KAcPo2 [R-3m]; r2SCAN+rVV10; energy offset between the first and second valence bands 0.00 eV
Ca$_{3}$Y$_{2}$UAs$_{6}$ [C2/m, #12]; r2SCAN+rVV10; energy offset between the first and second valence bands 0.00 eV
rossite (CaV$_{2}$O$_{6}$·4H$_{2}$O); DFT (r2SCAN); energy offset between the first and second valence bands 0.17 eV
Fr2AgSbBr6 [Fm-3m]; r2SCAN+rVV10; energy offset between the first and second valence bands 1.06 eV
PaSbH$_{2}$ [R$\bar{3}$m, #166]; DFT (r2SCAN); energy offset between the first and second valence bands 0.00 eV
Ba$_{3}$Al$_{2}$Bi$_{4}$ [C2/c, #15]; r2SCAN+rVV10; energy offset between the first and second valence bands 0.37 eV
CaMgZnF$_{6}$ [P$\bar{3}$1c, #163]; DFT (r2SCAN); energy offset between the first and second valence bands 0.00 eV
CdInAlCl$_{6}$ [P312, #149]; r2SCAN+rVV10; energy offset between the first and second valence bands 1.43 eV
Na$_{3}$TiCl$_{7}$ [Cm, #8]; r2SCAN+rVV10; energy offset between the first and second valence bands 0.52 eV
rhombohedral NaBiPo2 [#166]; r2SCAN+rVV10; energy offset between the first and second valence bands 0.08 eV
CaMg$_{6}$ZnO$_{8}$ [P4/mmm, #123]; DFT (r2SCAN); energy offset between the first and second valence bands 0.64 eV
K2Tl2HgBr6 [C2/m]; r2SCAN+rVV10; energy offset between the first and second valence bands 0.30 eV
YAg$_{2}$ScSe$_{4}$ [P2/m, #10]; DFT (r2SCAN); energy offset between the first and second valence bands 0.03 eV
RbKCdCl$_{4}$ [I4mm, #107]; r2SCAN+rVV10; energy offset between the first and second valence bands 0.01 eV
Al(OH)$_{2}$I·2H$_{2}$O [C2/c, #15]; r2SCAN+rVV10; energy offset between the first and second valence bands 0.00 eV
FrCuBr2 [P42/m]; r2SCAN+rVV10; energy offset between the first and second valence bands 0.00 eV
LaAgCdAs$_{2}$ [P3m1, #156]; DFT (r2SCAN); energy offset between the first and second valence bands 0.00 eV
CoPtTaO$_{6}$ [P4$_{2}$nm, #102]; r2SCAN+U; energy offset between the first and second valence bands 0.00 eV
B1 PbSe; r2SCAN+rVV10; energy offset between the first and second valence bands 1.49 eV
Cs$_{2}$LiAlBi$_{2}$ [Ibam, #72]; r2SCAN+rVV10; energy offset between the first and second valence bands 0.01 eV
Li4Ho3YS8 [R-3m]; DFT (r2SCAN); energy offset between the first and second valence bands 0.05 eV
Y2(CO3)3 [I213]; DFT (r2SCAN); energy offset between the first and second valence bands 0.00 eV
hexagonal AgBe4SbO7 [#186]; DFT (r2SCAN); energy offset between the first and second valence bands 0.00 eV
SrAgSbS$_{3}$ [P2$_{1}$/m, #11]; DFT (r2SCAN); energy offset between the first and second valence bands 0.13 eV